Calculated properties

| Crystal | Symmetry | System | Functional | Remark | Ionisation energy [eV] |
|---|---|---|---|---|---|
| indium sulfide (InS) | P-6m2 | 2D sheet, 1 layer | PBE+D3(BJ) | - | 6.42 |
| Ga<sub>3</sub>As<sub>2</sub>Sb | P3m1 | (11-20)-oriented surface, 8.2 Å film | GGA-PBEsol | - | 4.79 |
| potassium bismuth sulfide (KBiS<sub>2</sub>) | R-3m | (11-20)-oriented surface, 6.1 Å film | GGA-PBEsol | - | 4.26 |
| indium gallium aluminum arsenide (In<sub>2</sub>GaAl<sub>2</sub>As<sub>5</sub>) | R3m | (11-20)-oriented surface, 8.4 Å film | GGA-PBE | - | 5.11 |
| Al<sub>2</sub>NP | P3m1 | (11-20)-oriented surface, 6.9 Å film | HSEsol | - | 5.82 |
| hafnium titanium tin sulfide (Hf<sub>2</sub>TiSnS<sub>8</sub>) | Pm | 2D sheet, 2 layers | DFT-LDA | doubtful | 6.53 |
| InN | F-43m | (110) surface, 8.8 Å film | GGA-PBE | - | 5.17 |
| pyrite-type ZnSe2 | Pa-3 | (110) surface, 9.0 Å film | HSE06 hybrid DFT | - | 5.81 |
| cubic Ag<sub>2</sub>O | - | (111)-oriented surface, 10.9 Å film | DFT-LDA | - | 5.43 |
| Bi<sub>3</sub>SbTe<sub>6</sub> | Cm | 2D sheet, 1 layer | PBE0@PBE | - | 5.79 |
| zinc oxide (ZnO) | - | film with its surfaces parallel to the (10-10) planes, about 14 Å thick, with Ni for the outermost Zn | GGA-PBE | - | 5.44 |
| diamond (C) | - | (111)-oriented surface, 6.2 Å film, hydrogen-capped | r2SCAN+D4 | - | 3.88 |